First-principles data

Calculations on a two-dimensional structure of ordered YOBr₀.₅I₀.₅ [#99] (1 layer) with LDA yield a harmonic average of the effective mass of holes over crystal directions of 0.464 m₀.

With r2SCAN, we obtain for Sc₂VAsO₈ [#119] a harmonic average of the effective mass of holes over crystal directions of 3.554 m₀, a Hill shear modulus of 65.56 GPa, an E_Hill of 173.4 GPa, an elastic constant C11 of 276.2 GPa, an elastic constant C12 of 69.75 GPa and an elastic constant C13 of 113.3 GPa.